We ran r2SCAN on diffusion of copper along the Σ3 (112)[1-10] symmetrical tilt grain boundary in face-centered cubic aluminum (remark: this method missed its lab check) and found that its energy of Cu in the substitutional position above its ground-state configuration there is 0.00 eV, its energy difference between the substitutional Cu–vacancy pair on Al sites and the most stable state of Cu there is 0.39 eV and its E(Cu interstitial or interstitialcy) − E(most stable Cu state there) is 0.04 eV. We ran harmonic transition-state theory on RPBE//rev-vdW-DF2 on the reaction Al(CH3)(Cp)* → Al(Cp)* + CH3* on Al/Ir-terminated IrAl(110) and found that its log10(k_f/s⁻¹) at 200 °C is -4.6, its log10(k_f/s⁻¹) at 300 °C is -1.6, its log10(k_f/s⁻¹) at 400 °C is 0.6 and its log10 of the reverse rate constant in s⁻¹ at 300 °C, per site at unit coverages is -3.9. We ran r2SCAN on ZrCo2Si2 in I4/mmm, #139 (remark: not checked against measurements) and found that its PDOS_Zr-s(E_F)/ΣPDOS(E_F) is 1 %, its PDOS_Zr-d(E_F)/ΣPDOS(E_F) is 33 %, its PDOS_Co-s(E_F)/ΣPDOS(E_F) is 1 %, its Co p-state weight in the summed PDOS at E_F is 2 %, its PDOS_Co-d(E_F)/ΣPDOS(E_F) is 49 % and its PDOS_Si-s(E_F)/ΣPDOS(E_F) is 1 %. When the reaction Si-H + H2O → Si-OH + H2 of one molecule with one Si-H bond in hydrogenated silicon nitride glass (SiN:H, H atomic fraction 20%) represented by Si44N62H26 (at one 1.48 Å bond picked as typical, with the attacked Si bonded to H at 1.48, N at 1.73, N at 1.74 and N at 1.81 Å, and the leaving H to 1 Si, before the molecule comes) is calculated with r2SCAN+rVV10 (remark: the glass is a bond-switching model), the Bader charge on the attacked Si atom is 2.97 e and the partial charge (Bader) on the leaving H is -0.68 e. When an H on metal at an O vacancy holding one H (charge -1; with two electrons trapped on metals) in a-InGaZnO (In:Ga:Zn = 2:1:1) is calculated with HSE06 on r2SCAN geometries (remark: such values missed their lab check, which had only other elements; a learned potential made the glass; most sites may ionize in a larger cell; some sites aren't minima in HSE06; some sites include a lasting rearrangement of the glass; most sites are probably less stable than at charge +1), the arithmetic mean of the ²H C_Q magnitudes at 17 sites is 0.061 MHz, the magnitude of the ²H NQCC C_Q, lowest of 17 sites is 0.032 MHz, the maximum magnitude of the ²H quadrupolar coupling constant C_Q over 17 sites is 0.096 MHz, the spread (1 s.d.) in the absolute value of the nuclear quadrupole coupling constant C_Q of ²H among 17 sites is 0.019 MHz, the size of the quadrupole coupling C_Q of ²H (mean over the 4 sites where it's bonded to 1 In and 1 Ga) is 0.065 MHz and the size of the quadrupole coupling C_Q of ²H (mean over the 5 sites where it's bonded to 1 In and 1 Zn) is 0.062 MHz. When a Ga atom (with a share of the trapped electrons; neighbours O at 1.86, 1.91 and 1.91 Å; nearest metal Zn at 2.49 Å; 1.87 Å from the defect) at an O vacancy (charge 0; the missing O was bonded to 1 Ga and 2 Zn; nearest metals Zn at 1.7 Å, Ga at 1.9 Å, Zn at 2.5 Å, Zn at 3.3 Å and Ga at 3.8 Å) in amorphous InGaZnO4 of low density (5.53 g/cm³) is calculated with r2SCAN ΔSCF (remark: not checked against measurements; a learned potential made the glass; it may ionize in a larger cell), the Ga 2p BE shift vs. mean Ga BE of the defect-free film is -1.22 eV. We ran r2SCAN on an O atom (bonded to 3 In and 1 Ga; 2.83 Å from the defect) at an O vacancy (charge +2; the missing O was bonded to 3 In and 1 Zn; nearest metals In at 2.4 Å, In at 2.4 Å, In at 2.5 Å, Zn at 2.5 Å and Zn at 3.2 Å) in a-InGaZnO (In:Ga:Zn = 4:1:1) (remark: such values missed their lab check; a learned potential made the glass) and found that its C_Q (e²qQ/h) of ¹⁷O is -2.73 MHz and its EFG asymmetry parameter η is 0.77. When IrI3 in Fddd, #70 is calculated with rev-vdW-DF2 (remark: not checked against measurements), the formation free energy at 200 °C including harmonic vibrational contributions, with solid Ir and I2 gas at 1 bar as reference states is -0.097 eV atom⁻¹, the formation free energy at 300 °C including harmonic vibrational contributions, with solid Ir and I2 gas at 1 bar as reference states is -0.035 eV atom⁻¹ and the formation free energy at 400 °C including harmonic vibrational contributions, with solid Ir and I2 gas at 1 bar as reference states is 0.026 eV atom⁻¹.